DFT results

crystal  system  theory  result
gaseous SiHFI2⁺  doublet, cation of: fluorodiiodosilane  ωB97X-D3(BJ)  H-Si-I angle 116 degrees; I-Si-I angle 83 degrees
gaseous SiHF2I  name: difluoroiodosilane  ωB97X-D3(BJ)  H-Si-I angle 112 degrees